At the r2SCAN level, Al2Si2O7 in C2/m shows a shear modulus of 76 GPa and a Young's modulus of 202 GPa.
According to r2SCAN, BaHgICl in No. 129 has a shear modulus of 5 GPa and a Young's modulus of 14 GPa.